Simulation summary

[PBEsol ΔSCF on r2SCAN+rVV10 geometries] surface-hydroxylated m-HfO2(-111) (2.3 OH_t and 2.3 OH_br per nm²), Hf atom (in Cl2Hf; bonded to 2 Cl, and to 2 O of the surface) of the adsorbed product of the step O-H* + O-HfCl3* → (O)2HfCl2* + HCl (earlier: HfCl4 binds at O-H and loses Cl as HCl), adsorbed at a surface density of 0.76 × 10¹⁴ per cm² (remark: its lab check passed, but had no case like this; its calibration, in a metal, may not carry over; the product may have lower forms; less sure for a transition metal in a compound): Hf 4f7/2 BE (vs. E_vac of the adsorbate-free surface, one-point calibration to experiment) = 21.38 eV